DFT results

Compound & System & Theory & Remark & Lowest unoccupied orbital energy ε$_{LUMO}$ of the slab relative to E$_{vac}$ (post-step, any volatile product removed) [eV] \\
\hline
Si(111) with a monolayer of H (one on each outermost Si atom) & etch step (*Si)SiH(OH)2 + HF(g) → *SiH + SiHF(OH)2(g) (HF breaking the last Si-Si back bond), supercell cross-section 1.15 nm² & HSE06-D3(BJ)//r²SCAN+rVV10 & its k-points omit Γ, so the gap may be too wide & -3.43 \\
Ge(111) with a monolayer of H (one on each outermost Ge atom) & etch step (*Ge)3GeH + HF(g) + HF(g) → (*Ge)3GeF + HF(g) + H2(g) (HF replacing H, with a second HF as the proton's relay), supercell cross-section 1.25 nm² & HSE06-D3(BJ)//r²SCAN+rVV10 & its k-points omit Γ, so the gap may be too wide & -3.36 \\
(101)-oriented SiO$_{2}$ in the alpha-cristobalite phase with 4.9 surface F atoms per nm² & etch step (*O)3SiF + HF(g) + HF(g) → (*O)2SiF2 + *OH + HF(g) (HF breaking the Si-O back bond, with a second HF as the proton's relay), supercell cross-section 1.63 nm² & HSE06-D3(BJ)//r²SCAN+rVV10 & - & -1.91 \\